Relaxed structures from a DFT study of the aqueous cleavage of the Si-O bond of Si(OH)3-OTi(OH)3 (a cluster model of a silicate of Ti) by HF with H3O⁺; 3 further explicit waters, its parts already together

They can include metastable forms and fragments. Learned potentials proposed many of the starting structures.

An intermediate (1 F, 16 H, 11 O, 1 Si and 1 Ti atoms, charge +1, singlet), relaxed in B3LYP-D4 in a continuum of water:
30
pbc="F F F"
O -1.697 -1.28 -1.23
Ti -1.238 -0.011 0.318
O -0.177 -1.713 1.098
O -0.913 0.715 2.23
O 0.229 0.535 -0.406
Si 1.941 0.447 -0.869
O 2.022 -1.071 -0.143
O 1.491 0.599 -2.481
O 2.24 1.825 0.047
F 3.603 0.346 -1.316
O -0.674 -0.636 -3.488
O -2.884 -1.125 1.265
O -2.439 1.292 -0.088
O 1.337 1.894 2.588
H -2.619 -1.568 -1.325
H -0.1 -1.782 2.062
H -0.019 1.178 2.41
H -1.326 -1.062 -2.159
H 2.238 0.594 -3.098
H 3.163 2.118 0.015
H 2.888 -1.504 -0.16
H 0.15 -0.177 -3.175
H 0.751 -1.626 0.73
H -0.368 -1.403 -3.996
H -3.611 -0.612 1.653
H -2.683 -1.834 1.898
H -3.362 1.327 0.213
H 1.721 1.889 1.673
H 1.949 1.372 3.13
H -1.612 1.274 2.606

The products' complex (1 F, 16 H, 11 O, 1 Si and 1 Ti atoms, charge +1, singlet), relaxed in B3LYP-D4 in a continuum of water:
30
pbc="F F F"
O 1.917 -0.783 1.629
Ti 0.597 0.604 0.792
O -0.038 0.789 3.17
O 1.242 0.518 -0.721
O -0.844 -0.6 0.677
Si -0.638 -1.64 -2.629
O -0.531 -2.381 -1.181
O 0.695 -0.776 -2.976
O -2.022 -0.816 -2.821
F -0.696 -2.808 -3.728
O 2.014 -2.797 -0.036
O -2.482 1.533 -1.452
O -0.799 2.173 0.545
O 1.88 2.154 1.521
H 2.003 -1.607 1.046
H -0.728 1.454 3.32
H 0.672 1.019 3.791
H -0.738 -1.781 -0.397
H 1.032 -0.242 -2.209
H -2.17 0.031 -2.333
H -1.436 -0.719 1.436
H 2.073 -3.681 0.358
H 1.727 -1.09 2.53
H 1.14 -2.771 -0.488
H -2.533 2.252 -2.104
H -3.382 1.465 -1.091
H -0.441 3.063 0.396
H -1.446 1.993 -0.195
H 2.321 2.737 0.88
H 1.613 2.708 2.272

The products' complex (1 F, 16 H, 11 O, 1 Si and 1 Ti atoms, charge +1, singlet), relaxed in B3LYP-D4 in a continuum of water:
30
pbc="F F F"
O -3.319 0.209 -2.826
Ti -0.788 -0.102 0.237
O -1.459 -1.507 -1.678
O -2.357 1.074 -0.501
O -0.477 0.82 1.57
Si 2.871 1.919 1.408
O 3.594 0.488 1.764
O 2.57 1.944 -0.174
O 1.613 2.24 2.376
F 3.936 3.087 1.696
O 0.302 -1.836 0.635
O -2.355 -1.304 1.136
O 2.881 -1.77 0.318
O 0.537 0.504 -0.947
H -3.096 0.686 -3.642
H -2.758 0.866 -1.391
H -2.276 2.039 -0.427
H 3.117 -1.62 -0.611
H 1.802 1.394 -0.526
H 0.774 1.743 2.169
H 1.308 -1.809 0.504
H -2.947 -0.85 1.758
H 0.131 -2.29 1.476
H 3.733 0.243 2.693
H -2.924 -1.828 0.548
H -4.275 0.045 -2.873
H -2.172 -1.093 -2.21
H 3.205 -0.975 0.798
H 0.603 0.082 -1.819
H -1.773 -2.398 -1.459

The reactants' complex (1 F, 16 H, 11 O, 1 Si and 1 Ti atoms, charge +1, singlet), relaxed in B3LYP-D4 in a continuum of water:
30
pbc="F F F"
O -3.609 -0.517 0.861
Ti -1.825 -0.586 0.771
O -1.309 -1.434 -0.802
O -1.158 -1.516 2.204
O -1.051 1.036 0.768
Si -0.139 2.295 0.266
O -0.248 3.554 1.292
O 1.438 1.837 0.206
O -0.587 2.753 -1.231
F 2.34 0.602 2.3
O -0.439 0.403 -2.709
O 1.379 -2.03 -0.634
O 1.537 -1.599 2.047
O 1.953 0.189 -1.778
H -4.212 0.244 0.896
H -1.87 -2.128 -1.187
H -1.679 -2.104 2.775
H -1.118 3.893 1.552
H 1.829 1.412 1.02
H -0.643 2.033 -1.9
H 1.962 -0.427 2.192
H 1.66 -2.866 -1.038
H -0.864 -0.293 -2.151
H -0.7 0.23 -3.627
H 0.396 -1.973 -0.744
H 1.852 -0.733 -1.335
H 0.562 -1.607 2.237
H 1.591 -1.823 1.082
H 1.087 0.289 -2.31
H 1.867 0.862 -1.024

The reactants' complex (1 F, 16 H, 11 O, 1 Si and 1 Ti atoms, charge +1, singlet), relaxed in B3LYP-D4 in a continuum of water:
30
pbc="F F F"
O -0.889 -1.674 2.341
Ti -1.085 -0.343 0.64
O -2.84 -0.36 1.014
O 2.491 1.137 -0.029
O -0.986 0.792 -0.727
Si -0.37 1.834 -1.848
O 1.057 1.259 -2.392
O -1.31 1.899 -3.177
O -0.266 3.301 -1.147
F 0.942 2.886 1.128
O -0.457 1.078 1.913
O -1.343 -2.048 -0.522
O 0.934 -0.929 0.529
O 1.025 -3.017 -1.215
H -0.004 -1.806 2.719
H 2.065 1.881 0.476
H 3.439 1.16 0.169
H 1.747 1.165 -1.696
H -2.214 2.238 -3.104
H 0.175 3.293 -0.254
H 1.589 -0.19 0.356
H -2.01 -2.695 -0.241
H -0.24 0.842 2.829
H 0.158 1.885 1.605
H -0.548 -2.548 -0.859
H -1.508 -1.6 3.086
H -3.355 -0.966 1.571
H 1.169 -1.674 -0.074
H 1.328 -2.889 -2.129
H 1.307 -3.912 -0.963

The reactants' complex (1 F, 16 H, 11 O, 1 Si and 1 Ti atoms, charge +1, singlet), relaxed in B3LYP-D4 in a continuum of water:
30
pbc="F F F"
O 0.421 -1.584 -0.093
Ti -1.277 -0.446 0.472
O -2.967 -0.021 0.875
O -1.735 -0.869 -1.494
O -0.569 1.152 0.119
Si 0.562 2.27 -0.308
O 1.622 1.544 -1.332
O -0.08 3.468 -1.2
O 1.246 2.84 1.05
F 1.684 0.776 2.559
O -0.404 -0.439 2.291
O -1.849 -2.465 0.996
O 2.665 -0.327 0.418
O 0.08 -0.01 -3.129
H 0.458 -1.975 -0.98
H -1.046 -0.554 -2.177
H -2.609 -0.574 -1.799
H 2.189 0.87 -0.889
H -0.754 4.047 -0.813
H 1.448 2.141 1.735
H 2.463 0.054 1.316
H -2.773 -2.755 0.926
H -0.401 -1.254 2.82
H 0.503 0.075 2.445
H -1.292 -3.204 0.701
H 1.326 -1.184 0.091
H -3.749 -0.578 1.025
H 3.518 -0.783 0.482
H 0.715 0.508 -2.584
H 0.603 -0.724 -3.526
